Crystal & Space group & Theory & Remark & Net moment [μB/atom] \\
\hline
KScCl₃ & P6₃/mmc & HSEsol & - & 0.00 \\
CsWF₄ & P4/mmm & r2SCAN+U & - & 0.00 \\
GdRhPtSi & Cmcm & r2SCAN & the magnetic order is undecided & 1.79 \\
TaB & Fm-3m & r2SCAN+rVV10 & - & 0.00 \\
Li₇CuFe₂O₁₀ & C2 & r2SCAN+U & - & 0.00 \\
LiCrGe₂O₆ & C2/c & r2SCAN+U & - & 0.00 \\
Li2MnTe2 & Ibam & r2SCAN+rVV10 & - & 0.00 \\
U5O13 & Pbam & r2SCAN+U & - & 0.00 \\
Ba3Fe2O8 & C2 & r2SCAN & the magnetic order is undecided & 0.00 \\
MnMoO₄ & F-43m & PBE & - & 0.00 \\
Sr2GaUO6 & P21/c & r2SCAN & - & 0.00 \\
CsPbBr₃ & Cmcm & r2SCAN & - & 0.00 \\
K₃Li₃P₂ & R-3m & r2SCAN+rVV10 & - & 0.00 \\
Rb₂Ac₃AsS₄ & R-3m & r2SCAN+rVV10 & - & 0.00 \\
CaB2O4 & C2/c & r2SCAN & - & 0.00 \\
CrSbTe & P2₁3 & PBE & - & 1.00 \\
Cs₂CaSnBr₆ & Fm-3m & r2SCAN+rVV10 & - & 0.00 \\
TiTa₃Ir₄ & P4/mmm & PBE & - & 0.00 \\
CsBiHf2O6 & Pmm2 & r2SCAN & - & 0.00 \\
LuZrNi₄ & F-43m & r2SCAN & - & 0.00 \\
LiAsTeS & P1 & r2SCAN+D4 & - & 0.00 \\
Ti4Nb13 & I4/m & PBEsol & - & 0.00 \\
beta-CrAsO₄ & - & r2SCAN & - & 0.00 \\
Rb₂KFeF₅ & P-42₁m & r2SCAN+U & - & 0.00 \\